Simulation summary

* β-Si3N4(0001) functionalized with OH at 6.0/nm² and NH at 6.0/nm², band of the N-H stretch of hydrogen-bonded NH bonded to two Si (2 modes per cell) at the reacting site before the step O-H* + HfCl4 → O-HfCl3* + HCl, 1.5 nm² cell: DFT-PBEsol mean length of the stretching bonds 1.038 Å